Formula & Symmetry & Case & Theory & μ(Zr) [μB] & Relaxation volume [Å3] & Nearest Zr–Ta separation [angstrom] & Nearest Zr–Al separation [angstrom] \\
\hline
Al1 C1 Ta2 & P63/mmc & point defect Zr_{Al} & r2SCAN & 0 & 8.6 & 2.92 & 3.05 \\